DFT results

At the LDA level, monoclinic PtNb2S4Se2 (C2/m) shows a calculated band gap Eg of 0.00 eV.